Calculations on LiTaIrAl [F-43m] with PET-MAD-S 1.6 (machine-learned potential) yield a formation energy of -0.65 eV/atom.
With r²SCAN+D3(BJ), we obtain for Ag2Sb2SeS5 [Cm] (remark: doubtful: it includes the strain energy of another functional's geometry) a formation energy of -0.17 eV/atom.
With r²SCAN+D3(BJ)-ATM, we obtain for clinopyroxene NaScGe₂O₆ a formation energy of -2.46 eV/atom.
With PET-OMat-S (machine-learned potential), we obtain for V₄W₅ [I4/mmm, tetragonal] a formation energy of -0.07 eV/atom.
With DFT (PBEsol), we obtain for Zr₃MoW [Cmcm, orthorhombic] (remark: doubtful: it relaxed to a cell whose proportions differ from the given one's by over 8%) a formation energy of 0.11 eV/atom.
With DFT (PBEsol), we obtain for Sr2TaN3 [C2/c] a formation energy of -1.22 eV/atom.
With DFT (PBEsol), we obtain for Pt2NiCu5 [R3m] a formation energy of -0.03 eV/atom.
Calculations on AuTlS₂ [P4/mbm, tetragonal] with vdW-DF3-opt2 yield a formation energy of -0.26 eV/atom.
Calculations on Y₂MnAsO₈ [I4̄m2, tetragonal] with DFT-LDA (remark: doubtful: it includes the strain energy of another functional's geometry) yield a formation energy of -2.65 eV/atom.
With SevenNet-l3i5 (machine-learned potential), we obtain for cubic BaSi₂ a formation energy of -0.37 eV/atom. Experiment gives BaSi2 (Pnma) a formation enthalpy of -36.6 kcal/mol, or -0.529 eV/atom (298 K).
Calculations on Ta₃Mo₃C₄ [P4mm, tetragonal] with r²SCAN+SOC (remark: doubtful: it includes the strain energy of another functional's geometry) yield a formation energy of -0.37 eV/atom.
Calculations on Mg2Au9 [C2/m] with HSE06 hybrid DFT (remark: doubtful: it includes the strain energy of another functional's geometry) yield a formation energy of -0.30 eV/atom.